With r2SCAN, we obtain for La2NiPt3Ga4 in P-4m2 (remark: elastically unstable) a mass density of 10.4 g/cm3.
With r2SCAN+U, we obtain for double perovskite Sr$_2$CrOsO$_6$ in R$\bar{3}$, rhombohedral a mass density of 7.16 g/cm3.
With r2SCAN, we obtain for ScZrNi$_{10}$ in Pmmm, orthorhombic an unscreened plasma frequency of 3.94 eV, an rms Fermi velocity ⟨v_F²⟩^(1/2) of 3.30 ×10⁵ m/s, a bulk resistivity × electron mean free path of 11.9 ×10⁻¹⁶ Ω m², a lowest plasma frequency ω$_p$ of 3.64 eV, an ω$_p$,max of 4.28 eV and a resistivity–mean free path product along the best axis of 10.0 ×10⁻¹⁶ Ω m².
With r2SCAN+U+rVV10, we obtain for Ca3Fe2O5Cl2 in I4/mmm a hole eff. mass (ab plane) of 0.72 m_0.
With HSE06, we obtain for copper aluminate in I4$_1$/amd, tetragonal a max abs(m) in Cu atomic spheres of 0.79 μ_B.
With r2SCAN, we obtain for Hf$_2$Zn$_3$In$_3$ in Pmmm, orthorhombic a bare conduction-electron plasma energy E$_p$ of 5.27 eV, a minimum unscreened plasma energy over polarizations of 4.92 eV, a first (lowest) plasmon energy of 13.29 eV, a solar-weighted absorptance of an optically thick sample of 45 %, a daylight transmittance of a 10 nm film of 16 % and a hyperbolic window width of 0.00 eV.
With r2SCAN+rVV10, we obtain for CsCaVS$_4$ in P2$_1$/m, monoclinic an electron effective mass of 2.00 m_0.
Calculations on CaLaMnNbO6 in Pc with HSE06 yield a calculated smallest direct gap of 3.91 eV.
With r2SCAN, we obtain for Y$_3$Mg$_2$Ga in P$\bar{3}$m1, trigonal an Y 4d partial density of states at the Fermi level per eV per Y atom of 1.25, a Ga 4s partial density of states at the Fermi level per eV per Ga atom of 0.020 and a Ga 4p partial density of states at the Fermi level per eV per Ga atom of 0.31.
With r2SCAN, we obtain for PaFeH$_6$ in R$\bar{3}$m, rhombohedral a net spin moment of 0.0 Bohr magnetons per atom.
Calculations on RaSrCaMoO$_6$ in F$\bar{4}$3m, cubic with r2SCAN yield an n-type DOS effective mass of 2.3 m_0, a conduction-band effective DOS at room temperature of 8.9e+19 cm^-3, an energy separation between the two lowest conduction bands of 0.81 eV, a hole mass of 2.5 m_0, a m$_{dh}$* of 8.3 m_0 and an effective density of states for holes at room temperature of 6e+20 cm^-3.
With r2SCAN+rVV10 shifted to the HSE06 gap, we obtain for C17H13NO4 in P21 a b-axis refractive index at 589 nm of 1.71, a refractive index at 589 nm nearly normal to the bc plane of 1.93 and a n (λ = 589 nm, E at 4° to c) of 2.22.
Calculations on V$_4$GeC$_2$As in P$\bar{6}$m2, hexagonal with r2SCAN (remark: metallic, and in good metals electrons carry most of the heat) yield a B/G ratio of 1.93, a longitudinal wave speed c$_L$ of 7.21 km/s, a shear-wave speed c$_s$ of 3.99 km/s, a mean sound speed of 4.45 km/s, a T$_D$ of 582 K and a minimum lattice contribution to the thermal conductivity of 1.6 W/(m K).
With r2SCAN, we obtain for Y$_2$PdAu$_3$Ge$_4$ in P$\bar{4}$m2, tetragonal an occupation n_4d per Y atom of 2.0, an yttrium 4d band centre (filled states only, Fermi level at zero) of -2.68 eV, an occupation n_4d per Pd atom of 9.3, a palladium 4d band centre (filled states only, Fermi level at zero) of -3.38 eV, an occupation n_5d per Au atom of 9.5 and a gold 5d band centre (filled states only, Fermi level at zero) of -5.64 eV.
Calculations on Hf$_2$RhGe$_2$ in P4/mbm, tetragonal with r2SCAN yield a Hf 5d partial density of states at the Fermi level per eV per Hf atom of 0.57, a Rh 4d partial density of states at the Fermi level per eV per Rh atom of 0.54, a Ge 4s partial density of states at the Fermi level per eV per Ge atom of 0.015 and a Ge 4p partial density of states at the Fermi level per eV per Ge atom of 0.096.
With r2SCAN+rVV10, we obtain for half-Heusler lanthanum platinum bismuthide a mean Bader effective charge Q$_B$ of La of 1.56 e, a mean Bader effective charge Q$_B$ of Pt of -1.30 e and a mean Bader effective charge Q$_B$ of Bi of -0.26 e.
With r2SCAN, we obtain for YSc$_2$Ag$_2$ in P4/mbm, tetragonal a net spin moment of 0.3 Bohr magnetons per atom.
Calculations on TlNdSe$_2$ in R$\bar{3}$m, rhombohedral with r2SCAN+rVV10 (remark: 4f levels left out) yield a band gap pressure coefficient of -120 meV/GPa, a calculated dE_g/d ln V of 5.16 eV and a B of 43.0 GPa.
Calculations on Na$_3$USn$_2$S$_6$ in C2/m, monoclinic with r2SCAN yield an energy separation to the next valence band of the same spin of 0.00 eV.
With HSE06, we obtain for FeInF6 in P-31c a max abs(m) in Fe atomic spheres of 4.15 μ_B.
With r2SCAN, we obtain for Rh$_4$Zn$_2$GaSi in P4/mmm, tetragonal an absorptive part of the interband relative permittivity at 0.5 eV of 13, an absorptive part of the interband relative permittivity at 0.75 eV of 14, an absorptive part of the interband relative permittivity at 1 eV of 17, an absorptive part of the interband relative permittivity at 1.25 eV of 22, an absorptive part of the interband relative permittivity at 1.5 eV of 21 and an absorptive part of the interband relative permittivity at 2 eV of 18.
Calculations on La$_3$NiCu in C2/m, monoclinic with r2SCAN yield an average Bader volume of La of 28.6 Å3, an average Bader volume of Ni of 23.7 Å3 and an average Bader volume of Cu of 25.8 Å3.
Calculations on Ba$_2$MnCmO$_6$ in Fm$\bar{3}$m, cubic with r2SCAN+U yield a calculated VBM-to-CBM gap of the insulating spin channel of 3.55 eV.
Calculations on FeCrV2O8 in C2/m with r2SCAN+U yield an E_above_hull of 15 meV/atom and a mass density of 3.91 g/cm3.
With r2SCAN+rVV10, we obtain for Li$_2$Pb$_2$NpO$_6$ in P$\bar{3}$, trigonal an energy separation to the next valence band of the same spin of 0.42 eV and a ΔE to VB top of opposite spin of 0.36 eV.
Calculations on YSc$_2$As$_3$ in Immm, orthorhombic with HSE06 yield a calculated band gap E$_g$ of 0.0 eV.
Calculations on NaZnMoO4(OH) in Pnma with r2SCAN yield an E(VB) − E(VB−1) of 0.00 eV.
With r2SCAN+U, we obtain for MnTaO3F in P-1 a C$_{44}$ of 27.5 GPa, a C$_{55}$ of 32.0 GPa, a C$_{66}$ of 42.3 GPa, a C$_{14}$ of 7.9 GPa, a C$_{15}$ of 0.0 GPa and a C$_{16}$ of -0.3 GPa.
With r2SCAN, we obtain for MnFeZn2 in I4/mmm an absorptive part of the interband relative permittivity at 3 eV of 11 and an absorptive part of the interband relative permittivity at 5 eV of 7.8.
Calculations on CsPbIBr2 in P4/mbm with r2SCAN shifted to the HSE06 gap + SOC yield a calculated absorption threshold measured from the band-gap energy of 0.09 eV, a direct optical absorption onset E$_{onset}$ at 10 μm⁻¹ of 2.43 eV, a direct contribution to the absorption coefficient at 589 nm of 3.7 per μm and a theoretical maximum power conversion efficiency of a 0.5 μm thick solar cell from direct absorption of 29.1 %.
Calculations on ScZrAu$_2$Ga$_2$ in P$\bar{6}$m2, hexagonal with r2SCAN (remark: metallic, and in good metals electrons carry most of the heat) yield a B/G ratio of 2.23, a longitudinal wave speed c$_L$ of 4.41 km/s, a shear-wave speed c$_s$ of 2.34 km/s, a mean sound speed of 2.61 km/s, a T$_D$ of 295 K and a minimum lattice contribution to the thermal conductivity of 0.73 W/(m K).
With r2SCAN, we obtain for Pt$_2$Cu$_2$P in Ccc2, orthorhombic a formation energy per atom of -0.3 eV atom⁻¹.